[r2SCAN] Ni-site W at the (101) twin boundary in NiSi (MnP structure type), substituting for Ni 1.7 Å from the boundary plane, one solute atom per 1.01 nm² (remark: not checked against measurements): segregation energy relative to a substitutional site in bulk NiSi (negative = favorable segregation) = 0.20 eV